WC predicts that the Ti-Co-Pt compound TiCo2Pt (P4/mmm) ((001) plane strained biaxially by -2.25%, remaining dimensions unchanged) has a total magnetic moment per atom of 0.42 μB per atom. DFT (PBEsol) gives L12 CrPd3 (Pm-3m) (+4.5% [110]/[001] shear strain) (remark: not the ground state) a total magnetic moment per atom of 0.62 μB per atom.